Simulation summary

According to HISS, an N dangling bond with three Ga back bonds close to the interface of Al2SiO5 on (0001) GaN (1.0 Å into the GaN from interface 2, the N face, (000-1), of GaN against Al2SiO5, total charge +1, reaction: N-H + H on an anion → bare N + H2) (remark: one path at one site in one model; not checked against measurements) has a reactant-state energy relative to the separated neutral dangling bond, H2 gas molecule and hole at the top of the GaN valence band of -5.17 eV.